Calculated properties

Si,Ce-codoped polar orthorhombic ZrO₂ (Pca2₁) with 3.12% Si and 3.12% Ce on the cation sites, stress-free, one Zr₃₀SiCeO₆₄ SQS, monodomain, 1 = long axis, 3 = polarization direction with fluorite as the nonpolar reference | HSE (remark: not checked against measurements; uncertain, as one strain is very soft) | piezoelectric constant d33 -2.1 pm/V | piezoelectric constant d31 -6.1 pm/V | piezoelectric constant d32 -2.6 pm/V | piezoelectric constant d15 -7.7 pm/V | piezoelectric constant d24 11.1 pm/V
Sr,Mo-codoped polar orthorhombic HfO₂ (Pca2₁) with 3.12% Sr and 3.12% Mo on the cation sites, stress-free, one Hf₃₀SrMoO₆₄ SQS, monodomain, 1 = long axis, 3 = polarization direction with fluorite as the nonpolar reference | HSE (remark: not checked against measurements) | piezoelectric constant d33 -2.2 pm/V | piezoelectric constant d31 -11.1 pm/V | piezoelectric constant d32 -1.3 pm/V | piezoelectric constant d15 -6.6 pm/V | piezoelectric constant d24 6.1 pm/V | piezoelectric constant d33,f of a clamped film (along c) -4.65 pm/V
La,W-codoped polar orthorhombic Hf₀.₅Zr₀.₅O₂ (Pca2₁) with 6.25% La and 3.12% W on the cation sites, stress-free, one Zr₁₅Hf₁₄La₂WO₆₄ SQS, monodomain, 1 = long axis, 3 = polarization direction with fluorite as the nonpolar reference | r²SCAN (remark: not checked against measurements) | piezoelectric constant d33 -2.3 pm/V | piezoelectric constant d31 -9.4 pm/V | piezoelectric constant d32 -2.0 pm/V | piezoelectric constant d15 -6.1 pm/V | piezoelectric constant d24 6.6 pm/V | piezoelectric constant d33,f of a clamped film (along c) -4.95 pm/V
polar orthorhombic (Pca21) HfO2 with Sr on 3.12% of the cation sites and W on 3.12% of the cation sites, stress-free, one quasi-random Hf30SrWO64 cell, single domain, axis 1 the long one and 3 along the polarization as counted from fluorite | GGA-PBEsol (remark: not checked against measurements) | piezoelectric constant d33 -2.1 pm/V | piezoelectric constant d31 -4.4 pm/V | piezoelectric constant d32 -1.6 pm/V | piezoelectric constant d15 -3.1 pm/V | piezoelectric constant d24 8.2 pm/V | piezoelectric constant d33,f of a clamped film (along c) -3.90 pm/V
polar orthorhombic (Pca21) HfO2 with Ca on 3.12% of the cation sites and Mo on 3.12% of the cation sites, stress-free, one quasi-random Hf30CaMoO64 cell, single domain, axis 1 the long one and 3 along the polarization as counted from fluorite | GGA-PBEsol (remark: not checked against measurements) | piezoelectric constant d33 -1.9 pm/V | piezoelectric constant d31 -4.4 pm/V | piezoelectric constant d32 -1.9 pm/V | piezoelectric constant d15 -3.1 pm/V | piezoelectric constant d24 8.3 pm/V | piezoelectric constant d33,f of a clamped film (along c) -3.76 pm/V
polar orthorhombic (Pca21) HfO2 with Y on 6.25% of the cation sites and P on 6.25% of the cation sites, stress-free, one quasi-random Hf28Y2P2O64 cell, single domain, axis 1 the long one and 3 along the polarization as counted from fluorite | r2SCAN+rVV10 (remark: not checked against measurements) | piezoelectric constant d33 -3.9 pm/V | piezoelectric constant d31 -0.2 pm/V | piezoelectric constant d32 -5.5 pm/V | piezoelectric constant d15 0.0 pm/V | piezoelectric constant d24 1.8 pm/V | piezoelectric constant d33,f of a clamped film (along c) -5.64 pm/V
polar orthorhombic Hf₀.₅Zr₀.₅O₂ whose cation sites are 3.12% Ga and 3.12% Sc, with 1.56% of the O sites vacant to compensate, stress-free, one Hf₁₅Zr₁₅GaScO₆₃ SQS, monodomain, 1 = long axis, 3 = polarization direction with fluorite as the nonpolar reference | GGA-PBEsol (remark: not checked against measurements) | piezoelectric constant d33 -1.8 pm/V | piezoelectric constant d31 -2.4 pm/V | piezoelectric constant d32 -2.3 pm/V | piezoelectric constant d15 -2.8 pm/V | piezoelectric constant d24 10.3 pm/V | piezoelectric constant d33,f of a clamped film (along c) -3.26 pm/V
polar orthorhombic (Pca21) HfO₂ with S on 1.56% of the anion sites, zero stress, Hf₃₂O₆₃S supercell, single domain, axis 1 ∥ long axis, axis 3 ∥ P (fluorite reference) | DFT-LDA (remark: not checked against measurements) | piezoelectric constant d33 -2.9 pm/V | piezoelectric constant d31 -1.3 pm/V | piezoelectric constant d32 -1.8 pm/V | piezoelectric constant d15 -1.6 pm/V | piezoelectric constant d24 7.8 pm/V | piezoelectric constant d33,f of a clamped film (along c) -3.99 pm/V
polar orthorhombic (Pca21) ZrO2 with Eu on 6.25% of the cation sites and compensating vacancies on 1.56% of the O sites, stress-free, one quasi-random Zr30Eu2O63 cell, single domain, axis 1 the long one and 3 along the polarization as counted from fluorite | r2SCAN+rVV10 (remark: not checked against measurements) | piezoelectric constant d33 -2.0 pm/V | piezoelectric constant d31 0.6 pm/V | piezoelectric constant d32 -4.1 pm/V | piezoelectric constant d15 -0.2 pm/V | piezoelectric constant d24 11.7 pm/V | piezoelectric constant d33,f of a clamped film (along c) -3.21 pm/V
Al,H-codoped polar orthorhombic HfO₂ (Pca2₁) with Al on 3.12% of cation sites and H on 1.56% of anion sites, stress-free, one Hf₃₁AlO₆₃H SQS, monodomain, 1 = long axis, 3 = polarization direction with fluorite as the nonpolar reference | HSE (remark: not checked against measurements) | piezoelectric constant d33 -2.0 pm/V | piezoelectric constant d31 -4.5 pm/V | piezoelectric constant d32 -1.5 pm/V | piezoelectric constant d15 -4.6 pm/V | piezoelectric constant d24 5.3 pm/V | piezoelectric constant d33,f of a clamped film (along c) -3.62 pm/V
Gd,F-codoped polar orthorhombic Hf₀.₅Zr₀.₅O₂ (Pca2₁) with Gd on 12.5% of cation sites and F on 6.25% of anion sites, stress-free, one Hf₁₄Zr₁₄Gd₄O₆₀F₄ SQS, monodomain, 1 = long axis, 3 = polarization direction with fluorite as the nonpolar reference | r2SCAN+rVV10 (remark: not checked against measurements) | piezoelectric constant d33 -2.7 pm/V | piezoelectric constant d31 -1.7 pm/V | piezoelectric constant d32 -2.2 pm/V | piezoelectric constant d15 -2.0 pm/V | piezoelectric constant d24 7.7 pm/V | piezoelectric constant d33,f of a clamped film (along c) -3.99 pm/V